First-principles data

rhombohedral Bi2 Ni1 Pd1 Y2 (R3m, No. 160), Co substituting for Ni, 1/4 substitution / DFT-PBE (remark: doubtful: it includes the strain energy of another functional's geometry) / energy of substitution: 0.8 eV
S5 Se3 Sn4, sheet / PBE0@PBE (remark: doubtful) / electron affinity (EA): 4.8 eV
CdHfO3 (R3c), neutral O vacancy, 70-atom cell / DFT-r2SCAN / calculated width of the largest electronic gap close to E$_{F}$: 1.766 eV / calculated HOMO-LUMO gap: 1.766 eV
orthorhombic Co1 Ge1 Ni1 Si1(010) slab (Pmc2$_{1}$, No. 26), 5.8 Å thick film / DFT-PBE / near-Fermi-level density of states (DOS, window half-width ≈ 0.2 eV): 0.458 states/eV per atom
monoclinic Nb1 O5 Ta1 (Cm, No. 8), neutral interstitial H, 28-atom cell, μ$_{i}$ = μ$_{i}$(pure element) / MACE-MPA-0 (machine-learned potential) / formation energy: -0.4 eV
trigonal bismuth telluride iodide (P3m1, No. 156), sheet, thickness 1 layer / DFT (LDA) / formation energy from the elements: -0.5 eV per atom
TiMo7N8 (P3m1), neutral Ti-on-Mo antisite (site 1 of 3), 32-atom cell / DFT-r2SCAN / average displacement of first-nearest-neighbor atoms away from the defect site: -0.016 angstrom / maximum host-atom displacement: 0.126 angstrom
SrPd3O4 (Pm-3n), N substituting for O, 1 in 16 / DFT-PBEsol / energy of substitution: 2.9 eV
orthorhombic As1 Cu1 K2(010) slab (Cmcm, No. 63), 15.2 Å thick film / PET-OMAD-S+D3(BJ) (machine-learned potential) / specific surface energy: 0.9 J/m2
tetragonal Al4 Cu1 Rh1 (I422, No. 97) / MS2 / near-Fermi-level density of states (DOS, window half-width ≈ 0.4 eV): 0.419 states/eV per atom
cubic Ba1 Nb1 O3 (Pm-3m, No. 221) / SevenNet-0 (machine-learned potential) / formation energy from the elements: -2.8 eV per atom
MoGeSi (Fdd2), (010) surface, 8.8 Å film / DFT (LDA) / E$_{vac}$ − E$_{F}$: 4.6 eV
trigonal Ag3 Cd2 Mg1 (P-3m1, No. 164) / DFT-PBEsol / near-Fermi-level density of states (DOS, window half-width ≈ 0.4 eV): 0.267 states/eV per atom
rhombohedral Ga1 Lu1 O3 (R3c, No. 161) / DFT-PBEsol / elastic stiffness c44: 68.45 GPa / maximum zone-centre phonon frequency ω$_{max}$ of the modelled cell: 644.4 cm-1
rhombohedral manganese(II) sulfide (R-3m, No. 166) / PBE+U / max. atomic spin moment m$_{s}$: 4.457 μB; vs lab value: MnS (α, Fm-3m): ordered moment = 5 μB (for Mn, 4.2 K)
orthorhombic Br1 In2 P1 (Pmn2$_{1}$, No. 31), sheet, thickness 1 layer / HSE06@PBE / calculated energy band gap: 0.6 eV